{"compound": "Mg-Zr co-doped wurtzite GaN with 8.33% Mg and 8.33% Zr on the cation sites", "system": "(0001) film at -2% biaxial strain, one quasi-random Ga40Mg4Zr4N48 cell", "method": "r2SCAN+rVV10", "remark": "not checked against measurements", "longitudinal sound speed along c at open circuit [km/s]": 7.90}
{"compound": "AlN in the wurtzite structure", "system": "(0001) film at -3% biaxial strain", "method": "DFT-LDA", "remark": "not checked against measurements", "longitudinal sound speed along c at open circuit [km/s]": 11.73}
{"compound": "Lu-substituted wurtzite GaN (33.3% cation-site substitution)", "system": "(0001) film at 0% biaxial strain, one quasi-random Ga32Lu16N48 cell", "method": "r2SCAN+rVV10", "remark": "not checked against measurements", "longitudinal sound speed along c at open circuit [km/s]": 5.73}
{"compound": "Gd-substituted wurtzite AlN (8.33% cation-site substitution)", "system": "(0001) film at +3% biaxial strain, one quasi-random Al44Gd4N48 cell", "method": "DFT-LDA", "remark": "not checked against measurements", "longitudinal sound speed along c at open circuit [km/s]": 8.90}
{"compound": "wurtzite Al0.75Sc0.25N with Y on 16.7% of the cation sites", "system": "(0001) film at +1% biaxial strain, one quasi-random Al28Sc12Y8N48 cell", "method": "GGA-PBEsol", "remark": "not checked against measurements", "longitudinal sound speed along c at open circuit [km/s]": 7.69}
{"compound": "Be-Zr co-doped wurtzite AlN with 12.5% Be and 12.5% Zr on the cation sites", "system": "stress-free, one quasi-random Al36Be6Zr6N48 cell", "method": "HSE", "remark": "linear only in small strains", "longitudinal sound speed along c at open circuit [km/s]": 8.78}
{"compound": "Sb-substituted wurtzite GaN (4.17% cation-site substitution)", "system": "stress-free, one quasi-random Ga46Sb2N48 cell", "method": "r2SCAN+rVV10", "remark": "not checked against measurements", "longitudinal sound speed along c at open circuit [km/s]": 7.74}
{"compound": "Mg-substituted wurtzite ZnO (50% cation-site substitution)", "system": "(0001) film at 0% biaxial strain, one quasi-random Zn24Mg24O48 cell", "method": "DFT-LDA", "remark": "not checked against measurements", "longitudinal sound speed along c at open circuit [km/s]": 7.08}
{"compound": "In-Y co-doped wurtzite AlN with 8.33% In and 8.33% Y on the cation sites", "system": "stress-free, one quasi-random Al40In4Y4N48 cell", "method": "r2SCAN+rVV10", "longitudinal sound speed along c at open circuit [km/s]": 9.45}
{"compound": "Lu-substituted wurtzite AlN (8.33% cation-site substitution)", "system": "(0001) film at -2% biaxial strain, one quasi-random Al44Lu4N48 cell", "method": "DFT-LDA", "remark": "not checked against measurements", "longitudinal sound speed along c at open circuit [km/s]": 9.59}
{"compound": "Sc-substituted wurtzite GaN (8.33% cation-site substitution)", "system": "(0001) film at +2% biaxial strain, one quasi-random Ga44Sc4N48 cell", "method": "DFT-LDA", "remark": "not checked against measurements", "longitudinal sound speed along c at open circuit [km/s]": 7.53}
{"compound": "Sc-substituted wurtzite AlN (8.33% cation-site substitution)", "system": "(0001) film at -1% biaxial strain, one quasi-random Al44Sc4N48 cell", "method": "r²SCAN", "remark": "not checked against measurements", "longitudinal sound speed along c at open circuit [km/s]": 10.72}